Calculated properties

At the HSEsol level, a (100)-oriented surface of GaInAu3Sb [P2_1/m] (film 7.7 angstroms in thickness) shows a calculated energy band gap of 0.00 eV. At the optB86b-vdW level, a (100)-oriented surface of GaIrSc [Pnma] (film 6.3 angstroms in thickness) shows a calculated energy band gap of 0.00 eV. According to HSE06, Zn2HgCdSe4 [Pm] has a calculated energy band gap of 1.33 eV. According to HSE06, a (11-20)-oriented surface of NiPt2Ti3Ge3 [P3m1] (film 4.1 angstroms in thickness) has a calculated energy band gap of 0.68 eV. At the HSE06 level, the (010) surface of Sc6IrCo5 [Cmmm] (19.7 Å film) shows a calculated energy band gap of 0.00 eV. At the r2SCAN level, InPdBa [C2/m] shows a calculated energy band gap of 0.00 eV. At the HSE06 level, Mn5MoV4 [P4/mmm] shows a calculated energy band gap of 0.00 eV. According to HSE12s, the (100) surface of IrGeSe [P21] (11.2 Å film) has a calculated energy band gap of 0.18 eV. According to HSE06, Ag4PtRh4Pd3 [Cm] has a calculated energy band gap of 0.00 eV. According to PBEsol+DMFT, InAlCr2Se6 [Cm] has a calculated energy band gap of 0.84 eV. According to HISS, a (010)-oriented surface of PdBaCl4 [Pbcn] (film 6.2 angstroms in thickness) has a calculated energy band gap of 3.96 eV. According to HISS, a (010)-oriented surface of AlGaPSb [Cm] (film 6.1 angstroms in thickness) has a calculated energy band gap of 1.32 eV. At the HSE06 level, Ni3Co3WTa [Amm2] shows a calculated energy band gap of 0.00 eV. According to HSE06, a (11-20)-oriented surface of HgCd2MgTe4 [P3m1] (film 4.6 angstroms in thickness) has a calculated energy band gap of 2.94 eV. According to BLYP, a (010)-oriented surface of LaO2 [Immm] (film 13.2 angstroms in thickness) has a calculated energy band gap of 3.12 eV. According to HSEsol, CoSiGe [F-43m] has a calculated energy band gap of 0.00 eV.